Mg3SSe2 (space group Immm), (100) surface, 9.5 Å film; SCAN (remark: doubtful: it includes the strain energy of another functional's geometry); surface energy 0.93 J/m²
La₂Pt₃AgSn₄ (space group No. 115), Bi-on-Sn substitution (Bi_Sn) (site 2 of 3), 1 of 16 replaced; HSE06; substitution energy 0.92 eV
(100) Fe₂Ir₅Ni₂ surface (space group No. 12), d_slab = 10.5 Å; PBEsol (remark: not the ground state); net magnetic moment 0.68 μB per atom
Zr₂TaGe₂ (space group No. 127); PBEsol; density of states within about 0.2 eV of the Fermi level 0.432 states/eV per atom